AuBa2 in I4/mcm, #140, (100) facet, 3.9 Å film
functional: HSE06
electron work function: 2.13 eV

NiRh in I41/amd, #141, (100) facet, 3.6 Å film
functional: r2SCAN+SOC
remark: doubtful
electron work function: 4.82 eV

Pt2Nb, (110)-oriented slab, about 10 Å thick, with Ti for the outermost Nb
functional: LDA
electron work function: 4.74 eV

PdRuZr2 in P4/mmm, #123, (110) facet, 6.8 Å film
functional: HSE06
electron work function: 3.98 eV

TiSi2-type Al2Ru, (001) facet, 11.0 Å film
functional: HSE12s
remark: doubtful
electron work function: 4.53 eV

GaMg in Cmcm, #63, (100) facet, 9.8 Å film
functional: PBEsol
electron work function: 3.93 eV

InSc2N in P63/mmc, #194, (10-10) facet, 5.6 Å film
functional: HSE06
electron work function: 3.82 eV

RhPt, (10-11) film, about 9 Å thick ({533} on the underlying cubic axes), with Ag for the outermost Pt
functional: LDA
electron work function: 5.18 eV

Zr6CO2 in P-31m, (10-10) surface, 14.6 Å film
functional: r2SCAN+rVV10
electron work function: 3.18 eV

Pd2AsSe in P21/c, #14, (001) facet, 14.2 Å film
functional: r2SCAN+rVV10
electron work function: 5.10 eV

Sn2TaS2Se4 in C2/m, #12, nanosheet, 2 layers
functional: rev-vdW-DF2
electron work function: 5.58 eV

Rh3W in Pmmn, #59, (001) facet, 9.5 Å film
functional: HSE06
electron work function: 4.99 eV

AlCuAg in P21/m, #11, (010) facet, 8.8 Å film
functional: vdW-DF-C09
electron work function: 4.56 eV

GaPt3Sc4 in R-3m, #166, (11-20) facet, 6.9 Å film
functional: r2SCAN
electron work function: 3.71 eV

Pt2Ta in Immm, #71, (010) facet, 9.8 Å film
functional: BLYP
electron work function: 4.50 eV

SnY5Se4 in I4/m, #87, (100) facet, 18.3 Å film
functional: HSE06
electron work function: 2.77 eV

PdPtTeSe3 in Pc, #7, (010) facet, 6.0 Å film
functional: MGGAC
electron work function: 4.89 eV

Ga4YMg2 in C2/c, #15, (100) facet, 8.1 Å film
functional: GAM
electron work function: 3.78 eV

cobalt phosphoselenide in P21/c, #14, (100) facet, 5.5 Å film
functional: BEEF-vdW
electron work function: 5.09 eV

Mn2AlSi in I4/mmm, (100) surface, 3.7 Å film
functional: r2SCAN+rVV10
electron work function: 4.35 eV

PdAuSb2 in P-3m1, (10-10) surface, 14.7 Å film
functional: r2SCAN
electron work function: 4.64 eV

Al2NiTi in P4/mmm, #123, (110) facet, 10.0 Å film
functional: LDA
electron work function: 4.59 eV

Cu3Ni2Mg in R-3m, #166, (0001) facet, 18.8 Å film
functional: HSE06
electron work function: 4.05 eV

Au2GeSb in R-3m, #166, (11-20) facet, 5.9 Å film
functional: r2SCAN
electron work function: 4.75 eV

Sc3S2 in R-3m, #166, (11-20) facet, 5.3 Å film
functional: HSE06
electron work function: 2.95 eV

TaHfS3Se, substitutional Nb impurity at the Ta site in a sheet, 1 in 6
functional: BEEF-vdW
remark: doubtful
electron work function: 5.41 eV

CoMn2Cr in P4/mmm, #123, (110) facet, 4.0 Å film
functional: optPBE-vdW
remark: doubtful
electron work function: 4.83 eV

Sc3RuAg2, (110) film, about 9 Å thick (on the ordered crystal's own axes), with Mg for the outermost Ag
functional: HSE06
electron work function: 4.14 eV

Rh2Co3Ni in P3m1, (11-20) surface, 7.7 Å film
functional: PBEsol
electron work function: 4.57 eV

CaZn2GaAl in I-4m2, (100) surface, 6.1 Å film
functional: HSE06
electron work function: 3.72 eV

TiZrGe in P-62m, #189, (10-10) facet, 18.3 Å film
functional: r2SCAN
electron work function: 3.59 eV

Ga4Pd2RhBa in R-3m, #166, (11-20) facet, 10.6 Å film
functional: HSE06
electron work function: 3.79 eV